Q: What does r2SCAN-D4/SMD//B3LYP-D4 give for the aqueous cleavage of the W-O bond of WO2(OH)-OWO2OH (a cluster model of WO3) by OH⁻ (3 further explicit waters, etchant at 1 mol/L, hydrolysis) (remark: this method missed its lab check; the vibrations don't confirm a saddle; the metal has fewer neighbors than in many solids, so may react far more easily than its film; the metal may hold too few waters; ωB97M-V's barriers on metals are below measured ones; forms with a further bridge, which can be much lower, were left out)?
A: The Gibbs energy barrier at 25 °C (largest rise from the reactants or any minimum reached first) is 34.9 kJ/mol and the log10 of the Eyring rate per bond in s⁻¹ (25 °C, 1 mol/L of etchant) is 6.7.

Q: What does r2SCAN-D4/SMD//B3LYP-D4 give for aq. HO₂⁻ oxidation of SiH₂(SiH₃)-SiH₃ (Si-Si bond, Si cluster model) (no further explicit waters, etchant at 1 mol/L, an alternative to the lowest path found, multistep oxidation) (remark: this method missed its lab check; rough, as a constrained structure stands in for a saddle; with so few waters the barrier may be far off)?
A: The Gibbs energy barrier at 25 °C (largest rise from the reactants or any minimum reached first) is 25.7 kJ/mol.

Q: What does PBE0-D3(BJ)/SMD//B3LYP-D4 give for Si-O hydrolysis of Si(OH)₃-OTi(OH)₃ (Ti silicate cluster) aided by H₃PO₄(aq) (1 M etchant, 3 more waters treated explicitly, associative channel) (remark: this method missed its lab check; the metal has fewer neighbors than in many solids, so may react far more easily than its film; the metal may hold too few waters; forms with a further bridge, which can be much lower, were left out)?
A: The Gibbs energy barrier at 25 °C (largest rise from the reactants or any minimum reached first) is 87.4 kJ/mol and the log10 of the Eyring rate per bond in s⁻¹ (25 °C, 1 mol/L of etchant) is -2.5.

Task: estimate the PBE0-D3(BJ)/SMD//B3LYP-D4 result for the aqueous cleavage of the Si-N bond of Si(OH)3-NH2 (a cluster model of silicon nitride) by F⁻ (6 further explicit waters, etchant at 1 mol/L, associative path) (remark: this method missed its lab check; ωB97M-V's Si-N barriers are far below those from measured etch rates).
Answer: Gibbs energy barrier at 25 °C (largest rise from the reactants or any minimum reached first) 37.9 kJ/mol and log10 of the Eyring rate per bond in s⁻¹ (25 °C, 1 mol/L of etchant) 6.2

Task: estimate the LC-ωPBE-D3(BJ)/SMD//B3LYP-D4 result for the Si–O cleavage of Si(CH₃)₂(OH)–OSiH₃ by the HO₂⁻ anion in water, with the O–O bond of the anion intact, as a cluster model of low-k organosilicate (1 M etchant, 3 more waters treated explicitly, associative channel) (remark: this method missed its lab check).
Answer: Gibbs energy barrier at 25 °C (largest rise from the reactants or any minimum reached first) 64.5 kJ/mol and log10 of the Eyring rate per bond in s⁻¹ (25 °C, 1 mol/L of etchant) 1.5

Q: What does ωB97M-V/C-PCM//B3LYP-D4 give for SiGe cluster model Ge(GeH₃)(SiH₃)₂-H undergoing Ge-H oxidation by H₂O₂ in water (one-step oxidation pathway at c_etchant = 1 M, model with 3 additional explicit H₂O) (remark: this method missed its lab check; B3LYP-D4 and ωB97M-V disagree, so the saddle may be misplaced; probably too high, as this functional overestimates saddles with a long O-O bond; ωB97M-V's barriers for Ge and SiGe are far above those from measured etch rates)?
A: The Gibbs energy barrier at 25 °C (largest rise from the reactants or any minimum reached first) is 169.7 kJ/mol and the log10 of the Eyring rate per bond in s⁻¹ (25 °C, 1 mol/L of etchant) is -16.9.

Q: What does r2SCAN-D4/SMD//B3LYP-D4 give for the aqueous Si(OH)₃-CH₂SiH₃ + H2O reaction (Si–C cleavage, cluster model of SiC or SiCO) (6 further explicit waters, in pure water, a second alternative to the lowest path found, direct path with no adduct) (remark: this method missed its lab check)?
A: The Gibbs energy barrier at 25 °C (largest rise from the reactants or any minimum reached first) is 169.3 kJ/mol.

Q: What does ωB97M-V/SMD//B3LYP-D4 give for the aqueous cleavage of the Sn-N bond of SnF3-NHSn(OH)3 (a cluster model of the oxidised surface of a nitride of Sn) by HF2⁻ (3 further explicit waters, etchant at 1 mol/L, a path on which the metal first binds the new group) (remark: this method missed its lab check; the metal has fewer neighbors than in many solids, so may react far more easily than its film; the metal may hold too few waters; ωB97M-V's barriers on metals are below measured ones; forms with a further bridge, which can be much lower, were left out)?
A: The Gibbs energy barrier at 25 °C (largest rise from the reactants or any minimum reached first) is 109.2 kJ/mol and the log10 of the Eyring rate per bond in s⁻¹ (25 °C, 1 mol/L of etchant) is -6.3.

Task: estimate the LC-ωPBE-D3(BJ)/SMD//B3LYP-D4 result for the aqueous cleavage of the Si-C bond of Si(OH)3-C6H5 (a cluster model of a low-k film, as made or after a plasma) by F⁻ (3 further explicit waters, etchant at 1 mol/L, associative path) (remark: this method missed its lab check).
Answer: Gibbs energy barrier at 25 °C (largest rise from the reactants or any minimum reached first) 150.2 kJ/mol and log10 of the Eyring rate per bond in s⁻¹ (25 °C, 1 mol/L of etchant) -13.5

Q: What does PBE0-D3(BJ)/SMD//B3LYP-D4 give for H₃PO₄ attack on cluster-modeled low-k organosilicate (Si(OH)F₂-CH₃) in water with Si-C bond rupture (1 M etchant, 3 more waters treated explicitly, associative channel) (remark: this method missed its lab check)?
A: The Gibbs energy barrier at 25 °C (largest rise from the reactants or any minimum reached first) is 159.8 kJ/mol and the log10 of the Eyring rate per bond in s⁻¹ (25 °C, 1 mol/L of etchant) is -15.2.

Q: What does LC-ωPBE-D3(BJ)/SMD//B3LYP-D4 give for Si–N bond cleavage in Si(CH₃)(OH)₂-NHSiH₃ (SiCN cluster model) by HF with HCl in aqueous solution (associative mechanism, 3 additional explicit waters, preformed etchant complex at 1 mol/L) (remark: this method missed its lab check; ωB97M-V's Si-N barriers are far below those from measured etch rates)?
A: The Gibbs energy barrier at 25 °C (largest rise from the reactants or any minimum reached first) is 27.8 kJ/mol and the log10 of the Eyring rate per bond in s⁻¹ (25 °C, 1 mol/L of preassociated etchant) is 7.9.

Q: What does PBE0-D3(BJ)/SMD//B3LYP-D4 give for the aqueous cleavage of the Mo-O bond of MoO2(OH)-OMoO2OH (a cluster model of MoO3) by OH⁻ (no further explicit waters, etchant at 1 mol/L, hydrolysis) (remark: this method missed its lab check; the metal has fewer neighbors than in many solids, so may react far more easily than its film; the metal may hold too few waters; with so few waters the barrier may be far off; ωB97M-V's barriers on metals are below measured ones; forms with a further bridge, which can be much lower, were left out)?
A: The Gibbs energy barrier at 25 °C (largest rise from the reactants or any minimum reached first) is 26.9 kJ/mol and the log10 of the Eyring rate per bond in s⁻¹ (25 °C, 1 mol/L of etchant) is 8.1.

Q: What does ωB97M-V/SMD//B3LYP-D4 give for the aqueous cleavage of the Si-Si bond of SiH2(SiH3)-SiH3 (a cluster model of silicon) by HF (1 further explicit water, etchant at 1 mol/L, associative path) (remark: this method missed its lab check)?
A: The Gibbs energy barrier at 25 °C (largest rise from the reactants or any minimum reached first) is 149.2 kJ/mol, the log10 of the Eyring rate per bond in s⁻¹ (25 °C, 1 mol/L of etchant) is -13.3 and the log10 of the second-order Eyring rate constant per bond in L mol⁻¹ s⁻¹ (25 °C, dilute limit) is -13.3.

Q: What does PBE0-D3(BJ)/SMD//B3LYP-D4 give for the attack of aqueous F⁻, accompanied by NH₄⁺, on SiGe (modeled by the Ge(OH)₃-SiH₃ cluster) with rupture of the Ge–Si bond (associative mechanism, 3 additional explicit waters, preformed etchant complex at 1 mol/L) (remark: this method missed its lab check; ωB97M-V's barriers for Ge and SiGe are far above those from measured etch rates)?
A: The Gibbs energy barrier at 25 °C (largest rise from the reactants or any minimum reached first) is 147.3 kJ/mol and the log10 of the Eyring rate per bond in s⁻¹ (25 °C, 1 mol/L of preassociated etchant) is -13.0.

Q: What does LC-ωPBE-D3(BJ)/SMD//B3LYP-D4 give for hydrolytic cleavage of the silicon–oxygen bond of the SiO₂ model compound Si(OSiH₃)F₂-OSiH₃ by H₃O⁺ in aqueous acid (1 M etchant, 4 more waters treated explicitly, associative channel) (remark: this method missed its lab check; probably too high, as the hydronium must stay beside the bond)?
A: The Gibbs energy barrier at 25 °C (largest rise from the reactants or any minimum reached first) is 66.2 kJ/mol and the log10 of the Eyring rate per bond in s⁻¹ (25 °C, 1 mol/L of etchant) is 1.2.

Q: What does r2SCAN-D4/SMD//B3LYP-D4 give for the aqueous cleavage of the Si-H bond of SiH2(SiH3)-H (a cluster model of silicon) by acid hydrolysis with H3O⁺ (3 further explicit waters, etchant at 1 mol/L, direct path with no adduct) (remark: this method missed its lab check; probably too high, as the hydronium must stay beside the bond)?
A: The Gibbs energy barrier at 25 °C (largest rise from the reactants or any minimum reached first) is 119.5 kJ/mol and the log10 of the Eyring rate per bond in s⁻¹ (25 °C, 1 mol/L of etchant) is -8.1.

Task: estimate the r2SCAN-D4/SMD//B3LYP-D4 result for HBr-induced splitting of Al(OH)₂(H₂O)-NH₂ (AlN model cluster) at its Al–N bond under aqueous conditions (3 additional explicit water molecules, 1 M preassociated etchant, incoming ligand binds to the metal first) (remark: this method missed its lab check; the metal has fewer neighbors than in many solids, so may react far more easily than its film; the metal may hold too few waters; ωB97M-V's barriers on metals are below measured ones).
Answer: Gibbs energy barrier at 25 °C (largest rise from the reactants or any minimum reached first) 61.0 kJ/mol and log10 of the Eyring rate per bond in s⁻¹ (25 °C, 1 mol/L of preassociated etchant) 2.1

Task: estimate the ωB97M-V/C-PCM//B3LYP-D4 result for the aqueous cleavage of the Si-H bond of SiH2(CH3)-H (a cluster model of hydrogen-rich SiC or SiCO) by F⁻ (3 further explicit waters, etchant at 1 mol/L, associative path) (remark: this method missed its lab check).
Answer: Gibbs energy barrier at 25 °C (largest rise from the reactants or any minimum reached first) 105.8 kJ/mol and log10 of the Eyring rate per bond in s⁻¹ (25 °C, 1 mol/L of etchant) -5.7

Task: estimate the PBE0-D3(BJ)/SMD//B3LYP-D4 result for the aqueous cleavage of the Si-N bond of Si(CH3)3-NHSiH3 (a cluster model of SiCN) by HO2⁻ (keeping its O-O bond) (3 further explicit waters, etchant at 1 mol/L, direct path with no adduct) (remark: this method missed its lab check; ωB97M-V's Si-N barriers are far below those from measured etch rates).
Answer: Gibbs energy barrier at 25 °C (largest rise from the reactants or any minimum reached first) 85.1 kJ/mol and log10 of the Eyring rate per bond in s⁻¹ (25 °C, 1 mol/L of etchant) -2.1

Task: estimate the r2SCAN-D4/SMD//B3LYP-D4 result for the aqueous oxidation of the Si-H bond of Si(SiH3)3-H (a cluster model of silicon) by H2O2 (3 further explicit waters, etchant at 1 mol/L, an alternative to the lowest path found, multistep oxidation) (remark: this method missed its lab check).
Answer: Gibbs energy barrier at 25 °C (largest rise from the reactants or any minimum reached first) 112.8 kJ/mol

Task: estimate the LC-ωPBE-D3(BJ)/SMD//B3LYP-D4 result for the H₃PO₄/H₃O⁺ etching step on Si(OH)₂-O in the Si(OH)₂O(SiH₂O)₄ ring model of SiO₂, cleaving its Si-O bond in water (associative route in 1 M pre-associated etchant with 3 extra explicit solvent waters, an alternative to the lowest-lying route located) (remark: this method missed its lab check; the vibrations don't confirm a saddle).
Answer: Gibbs energy barrier at 25 °C (largest rise from the reactants or any minimum reached first) 67.9 kJ/mol

Task: estimate the PBE0-D3(BJ)/SMD//B3LYP-D4 result for the aqueous cleavage of the Zr-N bond of ZrF3-NHZr(OH)3 (a cluster model of the oxidised surface of a nitride of Zr) by water (3 further explicit waters, in pure water, hydrolysis) (remark: this method missed its lab check; the metal has fewer neighbors than in many solids, so may react far more easily than its film; the metal may hold too few waters; ωB97M-V's barriers on metals are below measured ones; forms with a further bridge, which can be much lower, were left out).
Answer: Gibbs energy barrier at 25 °C (largest rise from the reactants or any minimum reached first) 52.8 kJ/mol and log10 of the Eyring rate per bond in s⁻¹ (25 °C, in pure water) 3.5

Q: What does PBE0-D3(BJ)/SMD//B3LYP-D4 give for the aqueous cleavage of the Si-Si bond of Si(NH2)3-SiH3 (a cluster model of silicon-rich nitride) by water (associative reaction in pure water with 3 more waters included explicitly, alternative to the lowest route found) (remark: this method missed its lab check)?
A: The Gibbs energy barrier at 25 °C (largest rise from the reactants or any minimum reached first) is 76.9 kJ/mol.

Q: What does ωB97M-V/C-PCM//B3LYP-D4 give for the aqueous cleavage of the Si-O bond of SiF3-OSn(OH)3 (a cluster model of a silicate of Sn) by HF with H3O⁺ (3 further explicit waters, etchant at 1 mol/L, its parts already together, associative path) (remark: this method missed its lab check; the metal has fewer neighbors than in many solids, so may react far more easily than its film; the metal may hold too few waters; forms with a further bridge, which can be much lower, were left out)?
A: The Gibbs energy barrier at 25 °C (largest rise from the reactants or any minimum reached first) is 30.8 kJ/mol and the log10 of the Eyring rate per bond in s⁻¹ (25 °C, 1 mol/L of preassociated etchant) is 7.4.